1. the gas-phase reaction [Ag(OMe)]2 → 2 Ag(OMe): ωB97M-V//PBE0-D3(BJ) in PySCF (remark: not checked against measurements) reaction enthalpy for dissociation at 298 K 181.1 kJ/mol
2. amorphous MoO3 with 4.1 OH per nm² (a model of molybdenum's native oxide), reaction Hacac → acac* + H* (by O-H scission; Hacac = acetylacetone (enol)), 1.46 nm² cell: r2SCAN+rVV10 (remark: one patch of a glass that a learned potential made) net Bader charge of the reacting Mo atom at the TS 2.77 e, net Bader charge of the reacting H atom at the TS 0.66 e
3. elementary step c-[BBB]* → BBB* on Ir(211): rev-vdW-DF2 (remark: not checked against measurements) energy of reaction with all species adsorbed separately -0.70 eV
4. θ-alumina (C2/m, #12), vacant Al site (VAl), charge +2, spin 3/2, on the Al site with 4 O at a mean 1.77 Å, about C1 symmetry, nucleus: Al with 6 O at 1.85 to 2.00 Å, 1.9 Å from the atom with the most spin, mean of 2 alike: PBEsol on HSE06 geometries (remark: a lower, rearranged state exists; the state is in doubt; the ground state is unsure) ²⁷Al CQ 3.35 MHz, N↑ − N↓ in the atom's Voronoi cell -0.005 electrons
5. aqueous cleavage of the Si-N bond of Si(OH)3-NH2 (a cluster model of silicon nitride) by NH2OH (by its O), 3 extra explicit H2O, [etchant] = 1 M, associative pathway: PBE0-D3(BJ)/SMD//B3LYP-D4 (remark: this method missed its lab check) complexation free energy at 25 °C (reactant complex minus separated reactants) 15.0 kJ/mol, G_rel of the 1st TS (forming Si–O bond, 25 °C, zero at separated reactants) 46.1 kJ/mol, G(first intermediate, adduct) − G(separated reactants) at 25 °C 18.7 kJ/mol, Gibbs energy ΔG of the 2nd intermediate (addition complex) relative to the infinitely separated reactants at 25 °C -0.4 kJ/mol, ΔG‡ for Si-N bond cleavage via TS3 measured from the separated reactants at 25 °C 22.6 kJ/mol, product-complex free energy at 25 °C, referenced to the free reactants -25.8 kJ/mol
6. oxygen interstitial (O_i) in amorphous Ga-Zn oxide with Ga:Zn = 1:2, at a site where it rests at charge 0 as a peroxide ion, with O bonded to Zn at 1.97 Å, Ga at 2.21 Å, Zn at 2.24 Å, and O bonded to Zn at 1.93 Å, Zn at 2.00 Å: r2SCAN (remark: a learned potential made the glass; not checked against measurements, and a related check on crystals missed; a single hole may be bound too weakly; one site in one model; includes a lasting rearrangement of the glass) transition level ε(-2/-1) measured down from the CBM 1.02 eV, transition level ε(-2/-1) measured from the VBM 0.54 eV
7. Al-terminated θ-CuAl2(110) with 8.0 H atoms per nm², deposited at random and annealed, mean of 2 samples, cut with its top layer 1.35 Å above the next (Al) layer, termination variant 1, 163 Å² surface cell: LAK + Boltzmann transport (remark: the same calculation in r2SCAN missed its lab check on pure metals) surface diffuseness 1 − p (0 = fully specular) 0.798, excess resistivity × film thickness per surface, thick-film limit, mean over current directions 10.72 μΩ cm nm, (ρ_film − ρ0)·t/2 for a thick film with two identical surfaces, j ∥ [001] 9.90 μΩ cm nm, (ρ_film − ρ0)·t/2 for a thick film with two identical surfaces, j ∥ [1-10] 11.54 μΩ cm nm
8. amorphous InGaZnO4 with 6.9 OH per nm², tetrakis(dimethylamido)hafnium adsorbed on a full inhibitor layer of aniline (bound by aniline + OH* → C6H6N* + H2O; 4.3 per nm²), less one molecule per cell,, 1.16 nm² cell: r2SCAN+rVV10 (remark: one patch of a glass that a learned potential made; the slab has a lower form) shortest distance from the molecule's Hf to an inhibitor's H 3.13 Å, z(Hf, precursor) − z(top heavy atom, undisturbed layer) 1.8 Å, net Bader charge on the adsorbed molecule 0.02 e